We ran r2SCAN + SOC on BeAsBr (Cmcm) and found that its spin-splitting energy ΔE (VB) is 0.00 meV, its spin-splitting parameter α of the valence band is 0.00 eV Å, its SOC-induced conduction-band spin splitting is 0.00 meV and its CB spin-splitting coefficient α is 0.00 eV Å.